First-principles data

formula & space group & case & method & remark & result \\
\hline
monoclinic gallium(III) selenide & - & Nb at the Ga position (site 2 of 2), 1 out of 12 & SCAN+rVV10 & - & total spin moment m$_s$ of the cell 2 μB; largest single-site spin moment (m$_{max}$) 1.334 μB \\
Au5 Bi1 Mg1 & #123 & neutral interstitial Au, 28-atom supercell & DFT-r2SCAN & - & largest host-atom relaxation distance 0.193 Å \\
Cd2Zn3S2Te3 & R3m & neutral Zn interstitial, 30-atom cell & DFT-HSE06 & - & calculated widest gap in the density of states around E$_F$ 1.429 eV; calculated E$_{gap}$ (HOMO-LUMO) 1.429 eV \\
(11$\bar{2}$0) H2 S1 Se1 Y2 surface & #164 & 5.6 Å slab & SG4 & - & EA 3.00 eV \\
(100) Ba1 Mn1 P1 surface & #129 & 3.8 Å slab & DFT-PBEsol & doubtful & spin polarization around the Fermi energy -5.75 % \\
BaSr2Pd & Cmcm & (001) surface, 10.4 Å film & WC & - & calculated energy band gap 0.00 eV \\
Hf2Sn2S5Se3 & Pm & neutral Se vacancy (site 1 of 3), 24-atom cell, from the pure elements & DFT-r2SCAN & doubtful: it includes the strain energy of another functional's geometry & E$_{form}$ 1.62 eV \\
C2 Pt1 V5 & #71 & - & MACE-MPA-0 (machine-learned potential) & - & bulk elastic modulus 275 GPa \\
Hf1 S3 Se3 Zr2 & #146 & sheet, 2-layer-thick film & r2SCAN+rVV10 & doubtful & EA 5.24 eV \\
MgCd3PdPtCu6 & R3m & - & BEEF-vdW & - & calculated energy band gap 0.00 eV \\
L12 NbRu$_3$ & - & Ag at the Nb position, 1 out of 8 & DFT-PBEsol & doubtful & substitutional energy 3.10 eV \\
ordered In$_{0.75}$Al$_{0.25}$P$_{0.5}$As$_{0.5}$ & #35 & - & DFT-r2SCAN & - & unit-cell edge length a 8.315 Å; b lattice parameter 8.345 Å; length of lattice vector c 5.894 Å; density 4.736 g/cm³; mean nearest-neighbour distance 2.481 Å; average bond length from As to its 4 closest atoms 2.581 Å \\
Al1 Ba1 Pd2 & #166 & Ga at the Al position, 1 out of 8 & DFT (LDA) & - & average DOS within approximately ±0.4 eV of the Fermi level 0.454 states/eV per atom \\
Cu1 Ga1 Mg2 Se4 & #121 & As at the Se position, 1 out of 20 & r2SCAN+D3(BJ)-ATM & - & total spin moment m$_s$ of the cell 1 μB; largest single-site spin moment (m$_{max}$) 0.251 μB \\
Ti2CO & P4/mmm & - & DFT-r2SCAN & - & polycrystalline shear wave velocity 5.768 km/s; elastic-constant Debye temperature T$_D$ 885.3 K \\
Cu1 Sb1 Te1 & #62 & - & MACE-MPA-0 (machine-learned potential) & - & min. optical phonon freq. at Γ (imag. as negative) 29.19 1/cm \\